Computed values

Crystal	Symmetry	System	Functional	Remark	Result
KNbO2	R3m	-	GGA-PBEsol	-	Debye temperature from elastic constants 580.5 K
ZrWSn2S8	C2/m	-	GGA-PBEsol	-	N(E) within ~0.4 eV of EF 0.381 states/eV per atom; arithmetic mean of the Voigt and Reuss shear moduli 22.45 GPa; Hill-averaged Young's modulus 55.03 GPa; isotropic Poisson ratio (VRH) 0.226; polycrystalline P-wave velocity 3.681 km s⁻¹; polycrystalline transverse sound velocity 2.192 km s⁻¹
BeZn2SeTeS	Cm	-	optB88-vdW	-	computed energy gap 1.32 eV
SnSi5	I-4m2	at 1.5 GPa	GGA-PBEsol	without LO-TO splitting	top zone-centre optical mode 486 1/cm
Li2TlAs	Fm-3m	-	GGA-PBEsol	without LO-TO splitting	top zone-centre optical mode 273 1/cm
TaPt	Pmma	-2% uniaxial strain along [001]	r²SCAN	-	N(E) within ~0.2 eV of EF 0.770 states/eV per atom; average electron speed at the Fermi level 4.077 10⁵ m/s; energy difference ΔE with respect to the unstrained lattice 7.326 meV/atom; uniaxial tensile stress (negative in compression) -7.528 GPa
magnesium tetraphosphide (MgP4)	P21/c	-	GGA-PBEsol	without LO-TO splitting	top zone-centre optical mode 479 1/cm
VPd2Au	P4/mmm	-1.5% uniaxial strain along [100]	rSCAN	-	N(E) within ~0.2 eV of EF 0.832 states/eV per atom; average electron speed at the Fermi level 4.350 10⁵ m/s
CaAuCuGe2	I-4m2	-	r²SCAN	-	theoretical density 7.851 g/cc; average nearest-neighbour interatomic distance 2.644 Å; cell length a 4.256 Å; unit cell dimension c 10.41 Å; mean Au-site bond distance (CN = 4) 2.535 Å
Mn8BC3	P422	-	HSE	doubtful: the cell and its end members may not have kept one structure	energy relative to the composition-weighted average of Mn2B and Mn2C in their I4/mcm forms 635.6 meV/atom
Rb3SbTe3	R3m	on the lattice of Cs3SbTe3	MACE-MPA-0 (machine-learned potential)	-	softest optical mode frequency at q = 0 (negative if unstable) 29.00 1/cm
CaCu2SiS4	I-42m	+0.8% uniaxial strain along [100]	DFT-LDA	-	computed energy gap 1.66 eV